Computed values

Sc2CaSi2O8 in P-3c1, trigonal, -1.6% (0001) biaxial strain | PET-OMat-S (machine-learned potential) | elastic strain energy 2.899 meV/atom | average in-plane normal stress (+ tensile, − compressive) -1.943 GPa
AuPtNb6 in Pm-3, cubic, -2.4% (001) biaxial strain | DFT-LDA | calculated electronic band gap 0.00 eV
Si4GeSn3 in Cmm2, orthorhombic, +1.6% (001) biaxial strain, out-of-plane dimension fixed | vdW-DF-C09 | electronic DOS in a window of about ±0.2 eV centered on the Fermi energy 0.028 states/eV per atom
B2 MnNi in Pm-3m, cubic, -2% (001) biaxial strain | DFT (PBE) | net spin moment 2.20 Bohr magnetons per atom